compound & system & method & remark & ⁷¹Ga C_Q [MHz] & η$_Q$ \\
\hline
non-crystalline InGaZnO$_4$ & Ga atom (neighbours O at 1.81, 1.84 and 1.88 Å; H at 1.59 Å; nearest metal Ga at 2.81 Å; 1.59 Å from the defect) at interstitial H (charge -1; as H on metal; nearest metals Ga at 1.6 Å, Ga at 2.1 Å, Zn at 3.3 Å, In at 3.3 Å and Ga at 3.3 Å) & r²SCAN & such values missed their lab check; a learned potential made the glass; usually not the lowest form at this charge & 17.2 & 0.26 \\
non-crystalline Ga$_2$O$_3$ & Ga atom (bonded to 4 O; 2.69 Å from the defect) at interstitial H (charge +1; as a hydroxyl; nearest metals Ga at 2.4 Å, Ga at 2.5 Å, Ga at 2.6 Å, Ga at 2.6 Å and Ga at 2.7 Å) & r²SCAN & such values missed their lab check; a learned potential made the glass & 11.6 & 0.70 \\
amorphous In-Ga-Zn oxide (In:Ga:Zn = 2:1:2) & Ga atom (bonded to 4 O; 2.31 Å from the defect) at an O vacancy holding two H (charge +2; as one H on metal and a hydroxyl; the missing O was bonded to 2 In, 1 Ga and 1 Zn; nearest metals Zn at 1.9 Å, In at 2.2 Å, Ga at 2.4 Å, In at 2.6 Å and Zn at 3.2 Å) & r²SCAN & such values missed their lab check; a learned potential made the glass & 9.1 & 0.53 \\